DFT results

Formula; Space group; System; Method; Result
InSbTe2 (11-20); R3m; thickness t = 4.3 Å; r2SCAN meta-GGA; surface energy 0.2 J/m2
HfPtGe; P31m; neutral germanium vacancy (V_Ge) (next to 3 Hf and 6 Pt), relative to the pure elements, supercell of 27 atoms; r2SCAN meta-GGA; formation energy 0.6 eV